DFT results

compound & symmetry & system & theory & result \\
\hline
TiZn$_2$Si & No. 123 & - & vdW-DF2 & density of states within about 0.2 eV of the Fermi level 0.395 states/eV per atom; mean Fermi velocity 5.252 10⁵ m/s; Drude plasma energy (mean over directions) 4.879 eV; Drude plasma energy (in the basal plane) 5.098 eV; Drude plasma energy (along c) 4.409 eV; resistivity times mean free path, ρλ (mean over directions) 14.50 10⁻¹⁶ Ω m² \\
BaAg2GaGe & I-4m2 & - & LDA (VWN) & density of states within about 0.2 eV of the Fermi level 0.540 states/eV per atom \\
PtPdSi$_4$ & No. 123 & at 15 GPa & DFT (LDA) & density of states within about 0.2 eV of the Fermi level 0.217 states/eV per atom \\
Ti$_4$AgAl$_5$ & No. 123 & - & hybrid DFT (HSE06) & density of states within about 0.2 eV of the Fermi level 0.473 states/eV per atom \\
K$_2$MnI$_5$Br & No. 107 & on the lattice of Rb2MnI5Br & DFT (PBEsol) & density of states within about 0.2 eV of the Fermi level 0.237 states/eV per atom; spin polarisation near the Fermi level 27.82 %; largest spin moment on one atom 3.174 μB \\
TaNb$_3$W$_2$C$_3$ & No. 156 & - & DFT (LDA) & density of states within about 0.2 eV of the Fermi level 0.394 states/eV per atom \\
NbSiSb & No. 129 & - & PBEsol+SOC & density of states within about 0.2 eV of the Fermi level 0.187 states/eV per atom \\
YTaN$_2$ & No. 166 & - & optB88-vdW & density of states within about 0.2 eV of the Fermi level 0.349 states/eV per atom; mean Fermi velocity 6.170 10⁵ m/s \\
Ti2Te & P63/mmc & - & DFT (r2SCAN) & density of states within about 0.2 eV of the Fermi level 0.717 states/eV per atom \\
MgZrNi$_2$ & No. 38 & - & WC & density of states within about 0.2 eV of the Fermi level 0.712 states/eV per atom \\
Ag2InAuSn2 & P-4m2 & - & DFT (PBEsol) & density of states within about 0.2 eV of the Fermi level 0.374 states/eV per atom \\
AlHf$_2$Ti & No. 123 & on the lattice of HgHf2Ti & HISS & density of states within about 0.2 eV of the Fermi level 0.688 states/eV per atom; mean Fermi velocity 4.294 10⁵ m/s \\
Ti$_2$VMoN$_2$ & No. 44 & -3% uniaxial strain along [001] & r2SCAN+rVV10 & density of states within about 0.2 eV of the Fermi level 0.664 states/eV per atom; energy relative to the unstrained cell 6.354 meV/atom; uniaxial stress, positive in tension -5.423 GPa \\
CaZnGa & No. 194 & at 0.5 GPa & PBEsol+D3(BJ) & density of states within about 0.2 eV of the Fermi level 0.346 states/eV per atom \\
LaRu$_2$SiAs & No. 107 & - & DFT (PBEsol) & density of states within about 0.2 eV of the Fermi level 0.451 states/eV per atom \\
HfZrMoCo & No. 99 & - & DFT (PBEsol) & density of states within about 0.2 eV of the Fermi level 0.944 states/eV per atom; mean Fermi velocity 3.023 10⁵ m/s; spin polarisation near the Fermi level -8.61 %; shear modulus (Hill average) 52.77 GPa; Young's modulus (Hill average) 143.1 GPa; elastic constant C11 237.0 GPa \\
InGa$_3$AsSb$_3$ & No. 8 & - & HISS+SOC & density of states within about 0.2 eV of the Fermi level 0.340 states/eV per atom \\
Cd$_2$GeSiBi$_4$ & No. 82 & - & DFT (PBEsol) & density of states within about 0.2 eV of the Fermi level 0.093 states/eV per atom; shear modulus (Hill average) 14.16 GPa; Young's modulus (Hill average) 38.09 GPa; elastic constant C11 54.38 GPa; elastic constant C12 35.36 GPa; elastic constant C13 34.69 GPa \\
ZrMoC & No. 157 & on the lattice of TiMoC & hybrid DFT (HSE06) & density of states within about 0.2 eV of the Fermi level 0.393 states/eV per atom \\
A15 Mo$_3$Al & No. 223 & - & WC & density of states within about 0.2 eV of the Fermi level 0.457 states/eV per atom \\
AgInSe$_2$ & No. 166 & - & TM & density of states within about 0.2 eV of the Fermi level 0.257 states/eV per atom; mean Fermi velocity 3.629 10⁵ m/s \\
TaNbPt2 & C2/m & +2.4% biaxial strain in the (001) plane & vdW-DF2 & density of states within about 0.2 eV of the Fermi level 1.047 states/eV per atom; energy relative to the unstrained cell 21.11 meV/atom; mean in-plane stress, positive in tension 7.280 GPa \\
Ir$_2$Zn$_3$ & No. 166 & - & vdW-DF-C09 & density of states within about 0.2 eV of the Fermi level 0.870 states/eV per atom \\
hexagonal TaB$_2$ & - & -3% uniaxial strain along [11-20] & WC & density of states within about 0.2 eV of the Fermi level 0.340 states/eV per atom; mean Fermi velocity 8.661 10⁵ m/s; energy relative to the unstrained cell 14.99 meV/atom; uniaxial stress, positive in tension -17.54 GPa \\